DFT results

Ir [Fm-3m], interstitial B, most stable site, B next to 6 Ir, B taken from B2H6 with release of H2 by r2SCAN+rVV10 on rescaled r2SCAN geometries (remark: the same calculation in r2SCAN missed its lab check on heats of solution) → solution energy without ZPE correction 1.03 eV, solution energy E_sol with r²SCAN ZPE 0.72 eV